Q: What does r2SCAN give for Mg2Ga6N [#225] (remark: doubtful)?
A: The density of states within about 0.2 eV of the Fermi energy is 0.315 states/eV per atom.

Q: What does SevenNet-l3i5 (machine-learned potential) give for Gd3O [#182]?
A: The minimum optical phonon frequency ω_min at the Γ point (imaginary modes negative) is 49.93 1/cm.

Task: estimate the PBEsol result for Y2STeH2 [#164].
Answer: directionally averaged hole effective mass (harmonic mean) 0.359 m₀

Task: estimate the PBEsol result for SnSiO3 [#160] (remark: doubtful).
Answer: mean Sn-site bond distance (CN = 3) 2.451 Å

Task: estimate the HISS result for LuAuPd4 [#216].
Answer: theoretical bandgap energy 0.0 eV

Q: What does r2SCAN+D4 give for C4Br6 [#166] (at p = 4.5 GPa)?
A: The me* is 0.90 m₀.

Q: What does r2SCAN give for Zr3O [#182] (at p = 10 GPa)?
A: The ΔV/V is -6.118 %.

Q: What does r2SCAN give for NaUSe4 [#166]?
A: The formation energy is -0.9 eV per atom.

Task: estimate the r2SCAN result for Pb2CuWO6 [#12].
Answer: largest local spin magnetic moment μ_spin 0.684 μ_B

Task: estimate the PET-OMAD-S (machine-learned potential) result for SnZn4Te5 [#166] (remark: without LO-TO splitting).
Answer: ω_max(Γ) 153 1/cm

Q: What does r2SCAN give for Ni2CuSn [#123]?
A: The C13 is 143.2 GPa, the C33 is 217.1 GPa, the C44 is 87.98 GPa, the Hill-averaged Poisson ratio is 0.326, the longitudinal wave velocity of the polycrystalline aggregate is 5.155 km/s and the speed of sound (shear waves, polycrystal) is 2.621 km/s.

Task: estimate the HSE06+D3 result for SiClF3 [Cmc21] (at 3 GPa).
Answer: theoretical bandgap energy 8.2 eV